Simulation summary

We ran r2SCAN+rVV10 on the etch step (*Ge)2GeH2 + H(g) → (*Ge)GeH3 + *Ge• (H• breaking the Ge-Ge back bond; once the site has reacted with 1 H2) on Ge(111) surface with each topmost Ge atom bonded to one H atom (1.25 nm² cell) (remark: includes the relief of any strain from the step before) and found that its change in the cell's outward dipole (with the products adsorbed, from the surface before the step) is -0.01 e Å.
We ran r2SCAN+rVV10 on the reaction O-AlCl(OH)* + H2O → O-Al(OH)2* + HCl (co-reactant's ligand exchange; following O-H* + AlCl3 → O-AlCl2* + HCl and then O-AlCl2* + H2O → O-AlCl(OH)* + HCl; the grafted Al is bonded to one O and one OH of the surface) on (101) surface of α-cristobalite SiO2 with 4.9 Q³ silanols per nm² (1.63 nm² cell) and found that its change in the cell's outward dipole (after the step, with any gaseous product gone, from the surface before the step) is 0.30 e Å.
When the etch step (*Si)2(*SiH)SiH + Br(g) → (*Si)2(*SiH)Si• + HBr(g) (Br• taking H) on Si(100)-(2×1), with one H on each dimer atom (1.18 nm² cell) is calculated with r2SCAN+rVV10, the change in the cell's outward dipole (after the step, with any gaseous product gone, from the surface before the step) is -0.01 e Å.
When the etch step *GaF + HF(g) → *GaF-F + H (on 1 As) (HF splitting its H-F bond; once the site has reacted with 1 HF) on bare GaAs(110) (1.35 nm² cell) is calculated with r2SCAN+rVV10 (remark: the saddle covers only a later part of the step), the change in the cell's outward dipole (at the transition state, from the surface before the step) is -0.03 e Å.
We ran r2SCAN+rVV10 on the etch step NF3(g) → F (on 1 Ge) + NF2 (on 1 O) (NF3 breaking its N-F bond) on clean rutile-type GeO2(110) (1.07 nm² cell) (remark: sensitive to the slab's thickness) and found that its change in the cell's outward dipole (with the products adsorbed, from the surface before the step) is -0.15 e Å.
When the etch step (*C)3CH + CF3(g) → (*C)3C• + CHF3(g) (CF3• taking H) on 1 ML H on diamond(111), i.e. one H atom per top-layer C atom (0.88 nm² cell) is calculated with r2SCAN+rVV10, the change in the cell's outward dipole (at the transition state, from the surface before the step) is -0.32 e Å and the change in the cell's outward dipole (after the step, with any gaseous product gone, from the surface before the step) is -0.06 e Å.
When the etch step (*Si)SiF3 + *Ge-F → *Si-*Ge + SiF4(g), where the two that stay were already bonded before the step (SiF4 leaving, with a neighbour's F; once the site has reacted with 2 F2) on Si0.5Ge0.5(100)-(2×1), with one F on each dimer atom (at the Si that starts bonded to F at 1.56, F at 1.58, F at 1.60 and Si at 2.33 Å, whose 2.33 Å bond breaks, 1.22 nm² cell) is calculated with r2SCAN+rVV10 (remark: may include the relief of strain in an etched pit; one random arrangement of the alloy), the change in the cell's outward dipole (after the step, with any gaseous product gone, from the surface before the step) is 0.21 e Å.
When the reaction O-AlMe(OiPr)* + H2O → O-Al(OH)(OiPr)* + CH4 (co-reactant's ligand exchange; following O-H* + AlMe2(OiPr) → O-AlMe(OiPr)* + CH4; the grafted Al is bonded to two O and one OH of the surface) on hydroxylated monoclinic HfO2(001), with 7.6 bridging OH per nm² (1.06 nm² cell) is calculated with r2SCAN+rVV10, the change in the cell's outward dipole (after the step, with any gaseous product gone, from the surface before the step) is 0.04 e Å.
We ran r2SCAN+rVV10 on the etch step CH2F2(g) → CH2F (on 1 N) + F (on 1 Si), with the surface's N-Si parted (CH2F2 breaking its C-F bond) on bare β-Si3N4(10-10) (1.32 nm² cell) and found that its change in the cell's outward dipole (with the products adsorbed, from the surface before the step) is 0.05 e Å.
When the etch step *Zr + *OH + HF(g) + NH3(g) → *Zr-F + H2O(g) + NH3(g) (HF turning OH into H2O, with NH3 as the proton's relay) on hydroxylated m-ZrO2(-111), 2.3 terminal OH, 2.3 bridging OH and 2.3 H2O nm⁻² (1.33 nm² cell) is calculated with r2SCAN+rVV10, the change in the cell's outward dipole (after the step, with any gaseous product gone, from the surface before the step) is 0.02 e Å.
When the etch step *Ga + *NH2 + HI(g) → *Ga-I + NH3(g) (HI turning NH2 into NH3) on NH2/H-terminated GaN(10-10) (one NH2 per surface Ga, one H per surface N) (0.99 nm² cell) is calculated with r2SCAN+rVV10, the change in the cell's outward dipole (after the step, with any gaseous product gone, from the surface before the step) is -0.24 e Å.
We ran r2SCAN+rVV10 on the etch step *GaF2 + F2(g) → *GaF2-F + F (on 1 P), where F is shared with Ga (F2 splitting its F-F bond; once the site has reacted with 2 F2) on bare GaP(110) (1.25 nm² cell) (remark: a surface atom is also pulled from its site) and found that its change in the cell's outward dipole (with the products adsorbed, from the surface before the step) is -0.02 e Å.
We ran r2SCAN+rVV10 on the etch step *Ga + *OH + HCl(g) + H2O(g) → *Ga-Cl + H2O(g) + H2O(g) (HCl turning OH into H2O, with H2O as the proton's relay) on Ga2O3(010) (β phase) with a hydroxylated surface of 5.8 terminal and 5.8 bridging OH per square nanometre (1.37 nm² cell) and found that its change in the cell's outward dipole (after the step, with any gaseous product gone, from the surface before the step) is -0.27 e Å.
When the reaction O-H* + SiF4 → O-SiF3* + HF (first ligand exchange) on hydroxylated α-Al2O3 (0001) with a bridging OH density of 15.3 nm⁻² (1.37 nm² cell) is calculated with r2SCAN+rVV10, the change in the cell's outward dipole (after the step, with any gaseous product gone, from the surface before the step) is -0.52 e Å.